Computed values

With r2SCAN+rVV10, we obtain for a free-standing (001) slab of monoclinic (P21/c) Hf0.5Zr0.5O2 with 6 cation layers (Hf and Zr in alternate planes, with 2 NH3 taken up on each face per 27 Å² cell) (remark: not checked against measurements; sensitive to the arrangement of H) a spacing between cation layers 1 and 2 (counted from the face with the higher vacuum level) of 2.617 Å, a spacing between cation layers 2 and 3 (counted from the face with the higher vacuum level) of 2.600 Å, a spacing between cation layers 3 and 4 (counted from the face with the higher vacuum level) of 2.604 Å, a spacing between cation layers 4 and 5 (counted from the face with the higher vacuum level) of 2.600 Å and a spacing between cation layers 5 and 6 (counted from the face with the higher vacuum level) of 2.615 Å.
With r2SCAN+rVV10, we obtain for a vacuum-separated ZrO2 (100) slab containing 6 cation planes and constructed from the nonpolar orthorhombic structure (space group Pbcn) (indexed on a 5.0 × 5.6 × 5.2 Å cell, with 1 H2O taken up on each face per 29 Å² cell) (remark: not checked against measurements; the Pbcn crystal isn't quite a minimum) a spacing between cation layers 1 and 2 (counted from the surface, mean of both faces) of 2.335 Å, a spacing between cation layers 2 and 3 (counted from the surface, mean of both faces) of 2.601 Å and a spacing between cation layers 3 and 4 (counted from the surface, mean of both faces) of 2.376 Å.
With r2SCAN+rVV10, we obtain for an unsupported 8-cation-layer (011) slab cleaved from ferroelectric o-HfO2 (Pca21) (polar axis c, with 3 × (O added as a peroxide) on each face per 37 Å² cell) (remark: not checked against measurements) a spacing between cation layers 1 and 2 (counted from the polarization's positive face) of 1.629 Å, a spacing between cation layers 2 and 3 (counted from the polarization's positive face) of 1.872 Å, a spacing between cation layers 3 and 4 (counted from the polarization's positive face) of 1.763 Å, a spacing between cation layers 4 and 5 (counted from the polarization's positive face) of 1.814 Å, a spacing between cation layers 5 and 6 (counted from the polarization's positive face) of 1.760 Å and a spacing between cation layers 6 and 7 (counted from the polarization's positive face) of 1.931 Å.